DFT results

Compound  Theory  Remark  log10 k_fwd (s⁻¹) at 200 °C  log10 k_fwd (s⁻¹) at 300 °C  log10 k_fwd (s⁻¹) at 400 °C  Base-10 logarithm of the per-site reverse rate constant in s⁻¹ at 300 °C and unit coverages  log10 of the reactive sticking probability at 300 °C
the reaction Rh(C2H4)2(Cp)* → Rh(cyclo[CCHCHCHCH])(C2H4)2* + H* on Rh(111)  harmonic transition-state theory on optB88-vdW//rev-vdW-DF2  the same calculation in rev-vdW-DF2 missed its lab check on barriers  7.7  8.7  9.3  -6.3  0.0